DFT results

Crystal, Space group, Case, Method, Computed band gap [eV]
ordered Sn0.5Ge0.5N, I-42d, pressure: 9 GPa, optB88-vdW, 0.3